{"formula": "α-cristobalite SiO2(101) with 4.9 F atoms per nm²", "case": "reaction Si* + F* + Hacac(g) → Si(acac)* + HF(g) at a top Si atom (originally bonded to 3 O and 1 F), 1.63 nm² surface cell", "xc": "ωB97M-V//r²SCAN+rVV10", "remark": "not checked against measurements", "ligand uptake energy (negative = exothermic) [eV]": 0.33}
{"formula": "MnCl2(10-14)", "case": "reaction Mn(CO)* + CO(g) → Mn(CO)2* at a top Mn atom (originally bonded to 5 Cl), 1.58 nm² cell", "xc": "HSE06-D3(BJ)//r²SCAN+rVV10", "remark": "not checked against measurements; a state may be metastable", "ligand uptake energy (negative = exothermic) [eV]": 0.35}
{"formula": "fluorinated monoclinic HfO2(-111), with 18.3 F per nm²", "case": "reaction Hf* + PMe3(g) → Hf(PMe3)* at a top Hf atom (originally bonded to already come out onto the surface, 6.3 Å from its site, and has 6 F), in a rebuilt form of the surface, 1.31 nm² cell", "xc": "ωB97M-V//r²SCAN+rVV10", "remark": "not checked against measurements; a state may be metastable; the surface has many rebuilt forms, and lower ones may exist; the surface is metastable, as it has a lower form", "ligand uptake energy (negative = exothermic) [eV]": -1.72}
{"formula": "HfF4(100)", "case": "reaction HfBr2* + F* + HBr(g) → HfBr3* + HF(g) at a top Hf atom (originally bonded to 6 F), 1.52 nm² surface cell", "xc": "HSE06-D3(BJ)//r²SCAN+rVV10", "remark": "not checked against measurements; a state may be metastable", "ligand uptake energy (negative = exothermic) [eV]": 0.50}
{"formula": "LiF(100)", "case": "reaction Li* + NH3(g) → Li(NH3)* at a top Li atom (originally bonded to 5 F), 1.18 nm² cell", "xc": "r²SCAN+rVV10", "remark": "not checked against measurements", "ligand uptake energy (negative = exothermic) [eV]": -0.39}
{"formula": "fluorinated α-Al2O3(0001), with 15.3 F per nm²", "case": "reaction Al(hfac)* + F* + Hhfac(g) → Al(hfac)2* + HF(g) at a top Al atom (originally bonded to 3 O and 3 F), 1.37 nm² cell", "xc": "HSE06-D3(BJ)//r²SCAN+rVV10", "remark": "not checked against measurements; a state may be metastable", "ligand uptake energy (negative = exothermic) [eV]": 0.25}
{"formula": "α-AlF3(01-12) plus one AlF3 unit", "case": "reaction Al(CH3)2* + F* + CH4(g) → Al(CH3)3* + HF(g) at the added Al atom (originally bonded to 5 F), 1.92 nm² surface cell", "xc": "ωB97M-V//r²SCAN+rVV10", "remark": "not checked against measurements; a state may be metastable", "ligand uptake energy (negative = exothermic) [eV]": 2.95}
{"formula": "fluorinated monoclinic ZrO2(-111), with 18.0 F per nm²", "case": "reaction ZrH* + F* + H2(g) → ZrH2* + HF(g) at a top Zr atom (originally bonded to already come out onto the surface, 6.4 Å from its site, and has 6 F), in a rebuilt form of the surface, 1.33 nm² cell", "xc": "RPBE//r²SCAN+rVV10", "remark": "not checked against measurements; includes a rearrangement of the surface; the surface has many rebuilt forms, and lower ones may exist; the surface is metastable, as it has a lower form", "ligand uptake energy (negative = exothermic) [eV]": 1.38}
{"formula": "SrF2(111)", "case": "reaction Sr(acac)* + F* + Hacac(g) → Sr(acac)2* + HF(g) at a top Sr atom (originally bonded to 7 F), 1.29 nm² surface cell", "xc": "RPBE//r²SCAN+rVV10", "remark": "not checked against measurements; crowded by its periodic images", "ligand uptake energy (negative = exothermic) [eV]": 1.41}
{"formula": "ScF3(100) at its fivefold site", "case": "reaction ScI2* + F* + SiI4(g) → ScI3* + SiFI3(g) at a top Sc atom (originally bonded to 5 F), 1.62 nm² cell", "xc": "r²SCAN+rVV10", "remark": "not checked against measurements; a state may be metastable", "ligand uptake energy (negative = exothermic) [eV]": 0.74}
{"formula": "fluorinated β-Ga2O3(010), with 11.6 F per nm²", "case": "reaction Ga(SCH3)2* + F* + CH3SH(g) → Ga(SCH3)3* + HF(g) at a top Ga atom (originally bonded to 3 F and 2 O), 1.37 nm² cell", "xc": "rev-vdW-DF2//r²SCAN+rVV10", "remark": "not checked against measurements; a state may be metastable; the surface is metastable, as it has a lower form", "ligand uptake energy (negative = exothermic) [eV]": 0.17}
{"formula": "clean Cr2O3(01-12) surface", "case": "reaction Cr* + HCOOH(g) → Cr(HCOO)* + H* (on O) at a top Cr atom (originally bonded to 5 O), 1.32 nm² surface cell", "xc": "RPBE//r²SCAN+rVV10", "remark": "not checked against measurements", "ligand uptake energy (negative = exothermic) [eV]": -1.35}
{"formula": "adatom on Co(0001)", "case": "reaction Co(tfac)* + Htfac(g) → Co(tfac)2* + 0.5 H2(g) (tfac = trifluoroacetylacetonate) at the added Co atom (originally bonded to 3 Co), 1.31 nm² surface cell", "xc": "rev-vdW-DF2//r²SCAN+rVV10", "remark": "not checked against measurements; crowded by its periodic images", "ligand uptake energy (negative = exothermic) [eV]": -1.85}
{"formula": "surface-fluorinated rutile-type SnO2(110) with an areal F density of 9.3 nm⁻²", "case": "reaction SnCl2* + F* + SiCl4(g) → SnCl3* + SiFCl3(g) at a top Sn atom (originally bonded to 5 O and 1 F), 1.29 nm² surface cell", "xc": "HSE06-D3(BJ)//r²SCAN+rVV10", "remark": "not checked against measurements; a state may be metastable; sensitive to the slab's thickness", "ligand uptake energy (negative = exothermic) [eV]": -0.69}
{"formula": "surface-fluorinated wurtzite ZnO(10-10), θ(F) = 11.9 nm⁻²", "case": "reaction Zn(tfac)* + F* + Htfac(g) → Zn(tfac)2* + HF(g) (tfac = trifluoroacetylacetonate) at a top Zn atom (originally bonded to 4 F and 1 O), 1.34 nm² surface cell", "xc": "ωB97M-V//r²SCAN+rVV10", "remark": "not checked against measurements; the surface is metastable, as it has a lower form", "ligand uptake energy (negative = exothermic) [eV]": -0.61}
{"formula": "GaN(0001), with three F for every four top Ga atoms", "case": "reaction Ga(CH3)2* + F* + Al(CH3)3(g) → Ga(CH3)3* + AlF(CH3)2(g) at a top Ga atom (originally bonded to 3 N and 3 F), 1.40 nm² cell", "xc": "r²SCAN+rVV10", "remark": "not checked against measurements; a state may be metastable; the polar slab has an unscreened field", "ligand uptake energy (negative = exothermic) [eV]": -0.32}